Calculated properties

At the PBEsol at r²SCAN's lattice level, a magnesium-for-aluminum substitution complexed with a silicon-for-aluminum substitution (Mg_{Al}–Si_{Al}) in 2H-aluminium nitride (defect charge 0, C1 point symmetry) shows a mean distance from Si to 4 N neighbours (for the defect's Si) of 1.775 Å.